formula & space group & case & theory & remark & result \\
\hline
cubic AlIr & Pm-3m & freestanding 0.85-nm-thick (110)-oriented thin film, thickness of 4 atomic planes & PBEsol on rescaled r²SCAN geometries & not checked against measurements & formation energy per atom relative to the parent bulk crystal at 0 K 0.430 eV/atom; excess energy per unit nominal surface area at 0 K 2.18 J/m^2 \\
NiSi(010) (clean surface, Pnma indexing, b = shortest axis) & - & Cl atom (in Cl3Ta; bonded to Ta) of reacted TaCl5 (split into Cl3Ta (on Ni and Si) and 2 × Cl (on Si)), θ = 0.89 nm⁻² & PBEsol ΔSCF on r²SCAN+rVV10 geometries & not checked against measurements; the thin slab distorts; the surface is metastable, as it has a lower form; other products may be lower & Cl 2p3/2 CLS w.r.t. site-averaged Ta-bound Cl in TaCl5(g) (adsorbate-free surface WF added) -2.42 eV \\
rutile GeO2 & P42/mnm & N on O's site next to interstitial H, in its lowest form at each charge & HSE06 hybrid DFT & not checked against measurements & hydrostatic strain-induced shift in formation energy for charge state q = 0 at ΔV/V = -1.5% 79 meV; hydrostatic strain-induced shift in formation energy for charge state q = 0 at ΔV/V = +1.5% -76 meV; formation energy at -2% (001) biaxial strain relative to the unstrained crystal, q = 0 157 meV; formation energy at +2% (001) biaxial strain relative to the unstrained crystal, q = 0 -127 meV; E_form(ε = -1%) − E_form(ε = 0), uniaxial σ ∥ [100], q = 0, lowest-energy orientation -15 meV; E_form(ε = +1%) − E_form(ε = 0), uniaxial σ ∥ [100], q = 0, lowest-energy orientation -53 meV \\
BCl3 adsorbed on TiN(111) terminated by a complete O layer on the sites of the next N layer & - & non-dissociative adsorption, θ = 1.08 nm⁻² & r²SCAN+rVV10 & an idealized termination & net Bader charge of the adsorbate 0.01 e; work function shift upon adsorption 0.01 eV \\
the aqueous equilibrium [NbOF3(OH)(H2O)]⁻ ⇌ [NbOF3(OH)2]²⁻ + H⁺ & - & - & PBE0-D3(BJ)/SMD//B3LYP-D4 with 12 explicit outer waters & the same calculation in ωB97M-V/SMD missed its lab check; the method's mean absolute error on like measurements is 2.2 log units & −log K_a at 25 °C 5.7 \\
Mo self-diffusion along the metastable form of the coincidence interface of Mo(110) with two sheets of graphene & - & 16:22 surface unit cell match, twist angle 6.2°, graphene strain -0.1% and -2.6% & RPBE+D4 & the same calculation in r2SCAN missed its lab check; an idealized interface; its dispersion energy is unsure; the clean interface may be only metastable & E_a along [-111], with any defect formation energy included 2.52 eV; E_a along [1-12], with any defect formation energy included 2.52 eV; activation energy in the easiest direction minus the bulk value -2.03 eV \\
clean Ge(100)-p(2×2) surface with asymmetric dimers & - & N atom (in N2, which has no bond to the surface; bonded to N; one of 2 alike) of reacted N2O (split into N2 (with no bond to the surface) and O (on Ge)), θ = 0.78 nm⁻² & r²SCAN ΔSCF on r²SCAN+rVV10 geometries & other products may be lower; less sure, as electrons probably drifted into a level that the hole pulls down; a charge-transfer final state, so the main line may lie higher & N 1s core-electron binding energy (CEBE) from the adsorbate-free substrate's vacuum level on a scale anchored to one measured line 405.62 eV \\
Al(N(CH3)2)3* + RuCl2(CO)3* → Al(N(CH3)2)3Cl* + RuCl(CO)3* on the Al-terminated RuAl(100) surface & - & - & harmonic transition-state theory on optB88-vdW//rev-vdW-DF2 & the same calculation in rev-vdW-DF2 missed its lab check on barriers; close to its periodic image, so may depend on the cell's size; further bonds break past the saddle & log10 of the forward rate constant in site⁻¹ s⁻¹ at 200 °C and unit coverages 1.1; log10 of the forward rate constant in site⁻¹ s⁻¹ at 300 °C and unit coverages 3.0; log10 of the forward rate constant in site⁻¹ s⁻¹ at 400 °C and unit coverages 4.3; log10 of the reverse reaction rate per site in s⁻¹ at unit coverages and 300 °C -1.7 \\
amorphous In-Ga-Zn oxide (In:Ga:Zn = 3:2:1) & - & In atom (neighbours O at 2.14, 2.16, 2.17 and 2.27 Å; H at 1.79 Å; nearest metal Ga at 2.98 Å; 1.79 Å from the defect) at an O vacancy holding two H (charge +2; as one H on metal and a hydroxyl; the missing O was bonded to 2 In and 1 Zn; nearest metals In at 1.9 Å, Zn at 2.3 Å, In at 2.6 Å, Ga at 2.9 Å and Ga at 3.3 Å) & HSE06 ΔSCF on r²SCAN geometries & not checked against measurements; a learned potential made the glass; without the cell's charged background, about 0.2 eV higher per unit of positive charge & In 3d XPS binding energy shift vs. the mean over In atoms in the defect-free film 0.62 eV \\
clean Mo(110) & - & recoil ejection of Mo from the surface, kick along the outward normal to the Mo atom, which has 10 Mo-Mo bonds to the surface and is outermost, 0.84 nm² cell at 0 K & r2SCAN meta-GGA & - & mean length of its Mo-Mo bonds to the surface (before the kick) 2.85 Å; pre-recoil Bader charge Q_B of the Mo that receives the kick -0.06 e; mean Bader charge on the bonded Mo neighbors before the kick -0.01 e \\
amorphous phase of In-Ga-Zn-O with 1:2:1 cation stoichiometry & - & O atom (bonded to 2 In and 1 Ga; 2.89 Å from the defect) at an O vacancy (charge 0; the missing O was bonded to 1 In, 1 Ga and 1 Zn; nearest metals Ga at 1.6 Å, Zn at 1.8 Å, In at 2.0 Å, Zn at 3.4 Å and Ga at 3.5 Å) & r2SCAN meta-GGA & not checked against measurements; a learned potential made the glass; with the core hole its sign may differ & initial-state contribution to the O 1s binding energy shift from the average over O atoms in the defect-free film -0.08 eV; O 1s binding energy shift in the initial-state approximation, relative to the same atom without the defect 0.00 eV \\
Al(CH3)3 on mono-Br-terminated Si(100)-2×1 (one Br per dimer atom) & - & non-dissociative adsorption, θ = 0.85 nm⁻² & r²SCAN+rVV10 & not checked against measurements; at best metastable, as a reacted form is lower in r2SCAN+rVV10 & E_ad with ½ E(Al2Me6) as the gas-phase reference 0.12 eV \\